Simulation summary

Pd₄Se₃S₅ (R3, no. 146) was studied in PET-OMat-S (machine-learned potential), where its formation energy equals -0.2 eV atom⁻¹.